Formula  System  Method  new Al-Si bond length in the product [Å]
Si(100)-2×1 slab with the dangling bond of every dimer atom saturated by one H  reaction Si-H* + Al(NMe2)3 → Si-Al(NMe2)2* + HNMe2 (ligand exchange on a hydrogen-ended surface), in-plane supercell area of 1.18 nm²  r2SCAN+rVV10  2.44